DFT results

Crystal & Symmetry & System & Method & Remark & Result \\
\hline
ZrAg$_2$Rb$_2$Se$_2$Te$_2$ & C2, monoclinic & neutral antisite Se on the Ag sublattice (Se$_{\mathrm{Ag}}$) (site 2 of 2), 36-atom cell, from the pure elements & HSE06 hybrid DFT & doubtful: it includes the strain energy of another functional's geometry & formation enthalpy 1.7 eV \\
AlNiP & F$\bar{4}$3m, cubic & (110) facet, 11.5 Å film & DFT (PBEsol) & - & E$_{surf}$ 1.2 J/m2 \\
Ba2IrO3 & Immm & - & PET-MAD-S 1.6 (machine-learned potential) & - & atomic volume 17 A^3/atom \\
AlInAsSb & P3m1, trigonal & - & DFT (PBEsol) & - & atomic volume 29 A^3/atom \\
CuNi$_3$Co$_3$ & P6$_3$/m, hexagonal & - & HSE06 hybrid DFT & doubtful: it includes the strain energy of another functional's geometry & enthalpy of formation 0.0 eV atom⁻¹ \\
FeLa$_2$BaS$_5$ & I4/mcm, tetragonal & neutral vacancy on the La sublattice (V$_{\mathrm{La}}$), 36-atom cell, from the pure elements & DFT (PBEsol) & doubtful: it relaxed to a cell whose proportions differ from the given one's by over 8% & formation enthalpy 5.7 eV \\
Ca₂HFBrCl & I2₁2₁2₁ & - & optB88-vdW & - & atomic volume 18 A^3/atom \\
IrRuSrSi$_2$ & I$\bar{4}$m2, tetragonal & (100) facet, 10.4 Å film & DFT-LDA & doubtful: it includes the strain energy of another functional's geometry & E$_{surf}$ 2.1 J/m2 \\
BaYCuSe3 & P21/m & (010) surface, 8.2 Å film & DFT (PBEsol) & - & ionization potential 4.7 eV \\
ScAsTe & Pnma, orthorhombic & (010) facet, 7.8 Å film & WC & - & ionization potential 4.6 eV \\
Pd$_6$YSb & P4/mmm, tetragonal & Pb substitutional on Sb (Pb$_{\mathrm{Sb}}$), 1 in 4 & PET-OMat-S (machine-learned potential) & - & substitutional energy 0.3 eV \\
Ru$_3$TiO$_8$ & P2/m, monoclinic & neutral vacancy on the O sublattice (V$_{\mathrm{O}}$) (site 4 of 4), 48-atom cell & r²SCAN+D3(BJ)-ATM & - & average DOS within approximately ±0.4 eV of the Fermi level 0.578 states/eV per atom \\
ReW$_3$Se$_8$ & Pmm2, orthorhombic & Nb substitutional on W (Nb$_{\mathrm{W}}$) (site 3 of 3), 1 in 6 & rev-vdW-DF2 & - & substitutional energy -1.3 eV \\
Al$_3$Ni$_2$Ru$_3$Ti$_2$ & P4mm, tetragonal & Pt substitutional on Ni (Pt$_{\mathrm{Ni}}$) (next to 4 Al, 4 Ni, 2 Ru and 4 Ti), 1 in 8 & HSE06 hybrid DFT & - & average DOS within approximately ±0.4 eV of the Fermi level 0.206 states/eV per atom \\
PtLa$_6$Se$_3$S$_2$ & P$\bar{1}$, triclinic & neutral interstitial C atom (C$_{\mathrm{i}}$), 36-atom cell, from the pure elements & vdW-DF-cx & doubtful: it includes the strain energy of another functional's geometry & formation enthalpy 2.0 eV \\
Al$_2$Ga$_2$HgMgS$_6$Se$_2$ & P1, triclinic & - & HSE06 hybrid DFT & doubtful: it includes the strain energy of another functional's geometry & enthalpy of formation -1.0 eV atom⁻¹ \\